Simulation summary

Within HSE06 on r²SCAN geometries, an H atom (neighbours Zn at 1.85 Å (which has 4 O); nearest O at 2.37 and 2.59 Å) with the most spin in its sphere at interstitial H (charge 0; as H on metal; nearest metals Zn at 1.9 Å, In at 2.7 Å, Ga at 2.9 Å, Ga at 3.2 Å and In at 3.2 Å) in a-InGaZnO4 (remark: a learned potential made the glass; the structure isn't a minimum in HSE06; this form is never the stable one in HSE06) is found to have a s-like net spin within the atom's PAW radius of 0.305 electrons. Within r²SCAN + SOC + Boltzmann transport with a constant mean free path, LuPtGa (space group #62) (at the r2SCAN equilibrium geometry, lattice constants ordered b < a < c) (remark: the same calculation in r2SCAN missed its lab check; so anisotropic that a polycrystal's value can lie far from the mean) is found to have an apparent charge-carrier density from the modulus of the mean Hall constant at 295 K of 13.1 ×10²² cm⁻³ and a Hall mobility at 295 K normalized to a 1 nm mean free path of 0.302 cm²/Vs. Within r²SCAN on r²SCAN+rVV10 geometries, a free-standing (011) film of 8 cation layers cut from polar orthorhombic (Pca21) HfO2 (polar axis c, with 1 × (O replaced by NH) on each face per 37 Å² cell) (remark: not checked against measurements) is found to have a parent-crystal ΔE vs. bulk monoclinic (P21/c) of 61.7 meV per cation. Within PBE0-D4//rev-vdW-DF2, solid Ti(C17H29)(C7H7) (C17H29 has SMILES CC(C)c1c[c-](C(C)C)c(C(C)C)c1C(C)C, C7H7 has SMILES C1=CC=C[CH-]C=C1) (hypothetical molecular crystal built by substitution into the Zr analogue's structure, P21/c, 4 f.u. per primitive cell) (remark: the same calculation in rev-vdW-DF2 missed its lab check on differences between like compounds) is found to have a static sublimation energy without vibrational contributions of 108.4 kJ mol⁻¹, a ΔH_sub(298 K) estimated as ΔE_static − 2RT of 103.4 kJ mol⁻¹ and a D4 dispersion correction to the static sublimation energy of 124.9 kJ mol⁻¹. One N2 molecule in organosilicate glass (SiCOH) with two methyl groups to three Si (modelled as Si27C18O45H54) (at one cell's bottleneck, centred 1.9 Å from the nearest atom of the undisturbed glass, closest contact N to H 2.29 Å, at the transition state) was studied in r²SCAN+rVV10 (remark: the glass is a bond-switching model), where its net molecular charge (Bader) equals -0.03 e, its intramolecular bond distance equals 1.112 Å, its greatest distance moved by any atom of the glass equals 0.62 Å and its energy cost of deforming the glass equals 0.36 eV. B incorporated on the Al sublattice adjacent to H in an interstitial position in wurtzite AlN (charge -1, Cs symmetry, local vibrational mode: the 2nd highest of 5, a bend or wag of H across its bond to B) was studied in DFT (r2SCAN), where its fraction of the mode's kinetic energy localized on the defect's H atom equals 0.97 and its angle between the c axis and the displacement of the defect H atom equals 89 degrees. Within RPBE on rescaled r²SCAN geometries, a free-standing (111) nanofilm (thickness 0.78 nm) of RuAl (space group #221) (conduction along [1-21] at 300 K, ordered array of 6.5 chlorine adatoms per nm² on the upper face of 9 atomic layers ending in aluminum on both sides) (remark: not checked against measurements) is found to have a ballistic conductance per unit width of 5.08 G₀/nm, a ballistic electrical conductance divided by cross-section area of 0.502 ×10¹⁵ S/m², an area-normalized ballistic conductance relative to bulk of 0.377, a fraction of bulk conductivity at the same constant scattering time of 0.211 and a ballistic conductance relative to the clean film along the same crystal direction of 0.973. Within PBEsol + Boltzmann transport with a constant mean free path, LuTe3 (space group #63) (DFT-r2SCAN optimised structure, a_0 < c_0 < b_0) (remark: the same calculation in r2SCAN missed its lab check; without dispersion, so weakly bound layers or chains may lie too far apart; so anisotropic that a polycrystal's value can lie far from the mean; numerically unsure, as it hardly conducts in one direction) is found to have an apparent charge-carrier density from the modulus of the mean Hall constant at 295 K of 2.24 ×10²² cm⁻³.